Computed values

formula	system	method	remark	Arrhenius activation energy referenced to the adsorbed state at 400 °C [eV]	log10 of the forward rate constant from the adsorbed state (s⁻¹) at 400 °C	log10 of the reaction probability at 400 °C
amorphous SiO2 with 4.1 OH per nm²	reaction O-H* + MoCl5 → O-MoCl4* + HCl at a full inhibitor layer of (dimethylamino)trimethylsilane (bound by SiMe3(NMe2) + H* → SiC3H9* + C2H7N; 2.8 per nm²), less one molecule per cell,, 1.45 nm² cell, gas at 10 Pa	transition-state theory on rev-vdW-DF2//r2SCAN+rVV10	not checked against measurements; one patch of a glass that a learned potential made; the slab has a lower form; with estimated vibrations	0.85	5.7	-7.6